DFT results

| formula | space group | case | functional | remark | result |
|---|---|---|---|---|---|
| cubic diamond (carbon) | - | Tiᵢ defect | DFT-HSE06 | a lower state may be missing; not converged with the cell's size; less sure for a partly filled d or f shell; the host's gap may be too narrow; this method missed its lab check | double donor level (+/2+) above E_v 0.62 eV; double donor level (+/2+) below E_c 4.68 eV; donor level (0/+) above E_v 1.08 eV; donor level (0/+) below E_c 4.22 eV |
| 4H-SiC | P63mc | Er on C's site, on the 2a site with 4 Si neighbours at a mean 1.89 Å | r2SCAN with HSE06 band edges | a charge may not be stable; an unsure finite-size correction; the host's gap may be too narrow; this method missed its lab check; 4f levels left out | transition level (4+/5+) above E_v 0.04 eV; transition level (4+/5+) below E_c 3.10 eV |
| ordered Sc₀.₁₂₅Al₀.₈₇₅N | Cm, No. 8 | Tiᵢ defect, chemically ordered alloy | DD-RSH-CAM | a lower state may be missing; less sure for a partly filled d or f shell; a charge may not be stable; this method missed its lab check | transition level (3−/0) above E_v 5.74 eV; transition level (3−/0) below E_c 0.27 eV |
| Sn_Se defect in a free-standing 2H-MoSe₂ monolayer | - | - | dielectric-dependent range-separated hybrid r2SCAN | such values missed their lab check | donor level (0/+) above E_v 0.46 eV; donor level (0/+) below E_c 1.97 eV; CTL (+1/0) w.r.t. vacuum -5.52 eV; acceptor level (−/0) above E_v 1.57 eV; acceptor level (−/0) below E_c 0.87 eV; CTL (0/-1) w.r.t. vacuum -4.42 eV |
| single Mo impurity atom in glassy SiO₂ with 1 OH group to 6 Si | - | cell average, taking the minimum-energy configuration from each cell | PBEsol on r2SCAN geometries | not checked against measurements; the glass is a bond-switching model; this method may prefer other sites | triple donor level (2+/3+) above E_v 0.28 eV; double donor level (+/2+) above E_v 1.55 eV |
| diamond cubic Si | Fd-3m | interstitial Be, net spin 0 μB at charge +2 and 1 μB at charge +1 | DFT-HSE06 | - | double donor level (+/2+) above E_v 0.40 eV; double donor level (+/2+) below E_c 0.73 eV |
| zinc-blende Ge₀.₅Si₀.₅ | F-43m, No. 216 | Niᵢ defect | DD-RSH-CAM | a lower state may be missing; less sure for a partly filled d or f shell; this method missed its lab check | donor level (0/+) above E_v 0.98 eV; donor level (0/+) below E_c 0.03 eV |
| wurtzite gallium nitride | - | Oᵢ defect, spin magnetic moments of 1 and 0 μB in charge states -1 and -2, respectively, metastable in charge state -2 | DD-r2SCAN | one charge is never the lowest (negative U) | double acceptor level (2−/−) above E_v 2.82 eV; double acceptor level (2−/−) below E_c 0.87 eV |
| an adatom of F on free-standing monolayer 1T-PtSe2 | - | - | rev-vdW-DF2 | such values missed their lab check | donor level (0/+) above E_v 0.23 eV; donor level (0/+) below E_c 1.08 eV; CTL (+1/0) w.r.t. vacuum -5.64 eV; acceptor level (−/0) above E_v 0.82 eV; acceptor level (−/0) below E_c 0.48 eV; CTL (0/-1) w.r.t. vacuum -5.04 eV |
| titanium-doped phosphorene, titanium on the phosphorus site, free-standing monolayer | - | - | r2SCAN+rVV10 | the carrier is lower when delocalised; such values missed their lab check | donor level (0/+) above E_v -0.38 eV; donor level (0/+) below E_c 1.41 eV; CTL (+1/0) w.r.t. vacuum -5.57 eV |
| β-molybdenum disilicide | - | Wᵢ defect | DD-RSH-CAM | an unsure finite-size correction; a lower state may be missing; spin-orbit coupling matters here, and is left out; less sure for a partly filled d or f shell; a charge may not be stable; this method missed its lab check | transition level (0/2+) above E_v 0.14 eV; transition level (0/2+) below E_c 0.22 eV |
| tetragonal lead titanate | P4mm, No. 99 | Siᵢ defect | DFT-HSE06 | a lower state may be missing; the host's gap is unsure; this method missed its lab check | transition level (3+/4+) above E_v 2.24 eV; transition level (3+/4+) below E_c 0.90 eV |
| wurtzite zinc oxide | P6₃mc, No. 186 | V_O-V_O associate, M_tot = 1 μ_B at q = +3, M_tot = 0 μ_B at q = +2 | DD-r2SCAN | one charge is never the lowest (negative U); the pair isn't bound at some charges | triple donor level (2+/3+) above E_v 0.97 eV; triple donor level (2+/3+) below E_c 2.38 eV |
| 2H-aluminum nitride | - | Coᵢ defect | DFT-HSE06 | a lower state may be missing; less sure for a partly filled d or f shell; a charge may not be stable; the host's gap may be too narrow; this method missed its lab check | triple donor level (2+/3+) above E_v 0.04 eV; triple donor level (2+/3+) below E_c 5.56 eV |
| cubic BAs | F-43m | interstitial Fe | r2SCAN with HSE06 band edges | a lower state may be missing; less sure for a partly filled d or f shell | donor level (0/+) above E_v 0.44 eV; donor level (0/+) below E_c 1.39 eV |
| tungstenite (tungsten disulfide) | P6₃/mmc, No. 194 | Sn_W defect | r2SCAN+rVV10 with HSE06 band edges | - | double acceptor level (2−/−) above E_v 1.06 eV; double acceptor level (2−/−) below E_c 0.52 eV |
| IGZO | P2/m, No. 10 | Zn_Ga-Zn_Ga associate, ordered cation distribution, stable (not metastable) configuration for each charge state | DD-r2SCAN | its two charges lie on unlike sites or axes; not checked against measurements | acceptor level (−/0) above E_v 1.36 eV; rate of change with pressure of E_T − E_V for the (0/-1) level -13 meV/GPa; d[E_C − ε(0/-1)]/dP 36 meV/GPa |
| C on B's site beside C on N's site in free-standing monolayer h-BN | - | - | r2SCAN+rVV10 with spin–orbit coupling | the electrons may not be bound; such values missed their lab check | acceptor level (−/0) above E_v 5.37 eV; CTL (0/-1) w.r.t. vacuum -0.67 eV |
| beta-silicon nitride | P6₃/m, No. 176 | C_Si-Hᵢ associate, M_tot = 0 μ_B at q = +1, M_tot = 1 μ_B at q = 0 | DD-r2SCAN | one charge is never the lowest (negative U) | donor level (0/+) above E_v 3.38 eV; donor level (0/+) below E_c 3.57 eV |
| ordered In₀.₇₅Al₀.₂₅As | P-43m, No. 215 | Znᵢ defect, chemically ordered alloy | r2SCAN+rVV10 with HSE06 band edges + a hydrogenic model with r2SCAN's band mass | a lower state may be missing; spin-orbit coupling matters here, and is left out | double donor level (+/2+) above E_v 1.01 eV; double donor level (+/2+) below E_c 0.02 eV; donor level (0/+) above E_v 1.03 eV; donor level (0/+) below E_c 0.00 eV |
| MgO | Fm-3m | N on O's site, in its lowest form at each charge | DFT-HSE06 | not checked against measurements | donor level (0/+) above E_v 1.07 eV; rate of change with pressure of E_T − E_V for the (+1/0) level -8 meV/GPa; d[E_C − ε(+1/0)]/dP 73 meV/GPa |
| monoclinic hafnium oxide | P2₁/c, No. 14 | Pb_Hf defect, M_tot = 1 μ_B at q = +1, M_tot = 0 μ_B at q = 0 | HISS | the host itself traps this carrier about as well; this method missed its lab check | donor level (0/+) above E_v 0.70 eV; donor level (0/+) below E_c 5.88 eV |
| 2H-tungsten diselenide | - | Asᵢ defect | r2SCAN+rVV10 with HSE06 band edges | a lower state may be missing | acceptor level (−/0) above E_v 0.36 eV; acceptor level (−/0) below E_c 1.15 eV |
| wurtzite indium nitride | - | Alᵢ defect | DD-RSH-CAM + a hydrogenic model with r2SCAN's band mass | an unsure finite-size correction; a lower state may be missing; this method missed its lab check | triple donor level (2+/3+) above E_v 0.63 eV; triple donor level (2+/3+) below E_c 0.05 eV; double donor level (+/2+) above E_v 0.66 eV; double donor level (+/2+) below E_c 0.02 eV; donor level (0/+) above E_v 0.68 eV; donor level (0/+) below E_c 0.00 eV |
| ferroelectric orthorhombic zirconia | - | Pt_Zr defect | r2SCAN with HSE06 band edges | spin-orbit coupling matters here, and is left out; less sure for a partly filled d or f shell; the host's gap may be too narrow | donor level (0/+) above E_v 1.22 eV; donor level (0/+) below E_c 4.27 eV; transition level (4−/2−) above E_v 3.91 eV; transition level (4−/2−) below E_c 1.59 eV |
| cristobalite-like germanium diselenide | I-42d, No. 122 | Si_Se defect | DD-RSH-CAM | - | transition level (0/2+) above E_v 0.80 eV; transition level (0/2+) below E_c 2.07 eV; transition level (2−/0) above E_v 1.79 eV; transition level (2−/0) below E_c 1.08 eV |
| GaAl7N8 | Cm | interstitial Fe, an ordered alloy | r2SCAN with HSE06 band edges | a lower state may be missing; less sure for a partly filled d or f shell; the host's gap may be too narrow | double donor level (+/2+) above E_v 2.33 eV; double donor level (+/2+) below E_c 2.90 eV; donor level (0/+) above E_v 3.60 eV; donor level (0/+) below E_c 1.63 eV; acceptor level (−/0) above E_v 5.00 eV; acceptor level (−/0) below E_c 0.23 eV |
| zinc-blende gallium phosphide | - | C_Ga defect | r2SCAN with HSE06 band edges | not converged with the cell's size; a charge may not be stable; this method missed its lab check | double acceptor level (2−/−) above E_v 2.22 eV; double acceptor level (2−/−) below E_c 0.04 eV |
| ordered In₀.₁₂₅Al₀.₈₇₅N | Cm, No. 8 | Mn_Al defect, ordered compound, not a random alloy, Wyckoff site 4b, 4 × N at d_avg = 1.90 Å | DFT-HSE06 | less sure for a partly filled d or f shell; the host's gap may be too narrow; this method missed its lab check | double donor level (+/2+) above E_v 0.44 eV; double donor level (+/2+) below E_c 4.11 eV; donor level (0/+) above E_v 1.06 eV; donor level (0/+) below E_c 3.49 eV; acceptor level (−/0) above E_v 2.20 eV; acceptor level (−/0) below E_c 2.35 eV |
| fluorite calcium fluoride | - | Hᵢ-Hᵢ associate, most favourable atomic arrangement for each defect charge | DD-r2SCAN | the pair may not be bound; not checked against measurements | transition level (0/2+) above E_v 6.09 eV; rate of change with pressure of E_T − E_V for the (+2/0) level -35 meV/GPa; d[E_C − ε(+2/0)]/dP 106 meV/GPa |
| orthorhombic YF3 | Pnma | Ge on Y's site | G0W0@r2SCAN + r2SCAN relaxation energies | the host's gap may be too narrow; not converged with the cell's size; not checked against measurements | transition level (−/+) above E_v 5.39 eV; double acceptor level (2−/−) above E_v 9.99 eV |
| an adatom of O on free-standing monolayer TiS3 | - | - | r2SCAN+rVV10 | the same atoms are lower as another defect; such values missed their lab check | donor level (0/+) above E_v -0.07 eV; donor level (0/+) below E_c 0.59 eV; CTL (+1/0) w.r.t. vacuum -5.66 eV |